{"compound": "Sc5Ru4Rh", "space_group": "P4/mmm", "method": "r²SCAN", "electrons per atom (filled shells, Sc 3d)": 1.8, "band centre from the Fermi level (filled shells, Sc 3d) [eV]": -1.89, "electrons per atom (filled shells, Ru 4d)": 7.6, "band centre from the Fermi level (filled shells, Ru 4d) [eV]": -1.67, "electrons per atom (filled shells, Rh 4d)": 8.4, "band centre from the Fermi level (filled shells, Rh 4d) [eV]": -2.42}
{"compound": "Mg₁₆WAl₁₂", "space_group": "R3m, rhombohedral", "method": "r²SCAN", "mean Bader basin volume (Mg) [Å³]": 7.8, "mean Bader basin volume (W) [Å³]": 37.4, "mean Bader basin volume (Al) [Å³]": 33.0}
{"compound": "Ba₄ScNb₃O₁₂", "space_group": "Im3̄m, cubic", "method": "r²SCAN", "states at the Fermi level per eV per atom of its element (Ba 5d)": 0.051, "states at the Fermi level per eV per atom of its element (Sc 3d)": 0.29, "states at the Fermi level per eV per atom of its element (Nb 4d)": 1.36, "states at the Fermi level per eV per atom of its element (O 2p)": 0.061}
{"compound": "CrMnRu", "space_group": "Imma", "method": "r²SCAN", "permittivity at 633 nm (ε1)": -5.9, "permittivity at 633 nm (ε2)": 43}
{"compound": "Ag₂NpO₄", "space_group": "C2/m, monoclinic", "method": "r2SCAN+U", "electrons per atom (filled shells, Ag 4d)": 9.7, "band centre from the valence band top (filled shells, Ag 4d) [eV]": -2.46, "electrons per atom (filled shells, Np 6d)": 1.7, "band centre from the valence band top (filled shells, Np 6d) [eV]": -4.18, "electrons per atom (filled shells, Np 5f)": 3.6, "band centre from the valence band top (filled shells, Np 5f) [eV]": -2.00}
{"compound": "LaYNiIr", "space_group": "Amm2, orthorhombic", "method": "r²SCAN", "mean interband ε2 from 800 to 2500 nm": 30}
{"compound": "Ca₅Sn₄", "space_group": "Pnma, orthorhombic", "method": "r²SCAN", "volume [Å³/atom]": 31.0}
{"compound": "CuSe₆F₂", "space_group": "P1̄, triclinic", "method": "HSE06", "calculated least direct gap [eV]": 1.71}
{"compound": "RbNaAgBi", "space_group": "P2₁/m, monoclinic", "method": "HSE06", "calculated band gap [eV]": 1.09}
{"compound": "Rb2Tl2RhO6", "space_group": "C2/m", "method": "r²SCAN", "states at Fermi level with spin-orbit coupling [per eV per atom]": 0.30}
{"compound": "BaAg₂Ga₂", "space_group": "I4/mmm, tetragonal", "method": "r²SCAN", "width of hyperbolic range [eV]": 0.00, "mean interband ε2 from 800 to 2500 nm": 29}
{"compound": "MgZnO₂", "space_group": "R3̄m, rhombohedral", "method": "r²SCAN", "electron effective mass [m_e]": 0.48}
{"compound": "Sc₄MgCu", "space_group": "P4/mmm, tetragonal", "method": "r²SCAN", "states at the Fermi level [per eV per atom]": 0.73}
{"compound": "Cu₂OSe", "space_group": "Cmcm, orthorhombic", "method": "r²SCAN", "plasma frequency [eV]": 3.50, "rms Fermi velocity [×10⁵ m/s]": 3.87, "resistivity times mean free path [×10⁻¹⁶ Ω m²]": 16.5, "lowest plasma frequency [eV]": 2.46, "highest plasma frequency [eV]": 4.27, "resistivity times mean free path along best axis [×10⁻¹⁶ Ω m²]": 11.7}
{"compound": "ZrMn₂Ge₂", "space_group": "I4/mmm, tetragonal", "method": "r²SCAN", "mean interband ε2 from 800 to 2500 nm": 30}
{"compound": "YFeIrO₆", "space_group": "P3̄1c, trigonal", "method": "r2SCAN+U", "other spins edge below the valence band top [eV]": 0.51, "other spins edge above the conduction band bottom [eV]": 1.23}